Computed values

compound & case & method & remark & Hf 4f core-level shift relative to the free HfF$_4$ molecule (solid BE from E$_F$, molecular BE from E$_{vac}$) [eV] \\
\hline
m-HfO$_2$(010) clad between Pt(111) electrode layers & Hf atom (bonded to 6 O at 2.01 to 2.23 Å and 1 Pt at 3.43 Å; 2.2 Å from the defect's centre; 2.6 Å into the monoclinic HfO2(010) from the electrode's outer plane) at an O vacancy (4.1 Å into the monoclinic HfO2(010) from the electrode's outer plane) in a stack & LAK ΔSCF on r2SCAN geometries & atoms' shifts narrowly missed their lab check; one small model of the interface; atoms move off their sites; the defect has rebonded away from its first site; the oxide's binding energies are probably too high & -8.97 \\